Task: estimate the DFT-r2SCAN result for B₂Pd₉Y₃ [P4/mmm, #123].
Answer: magnetic moment per atom 0.00 μB per atom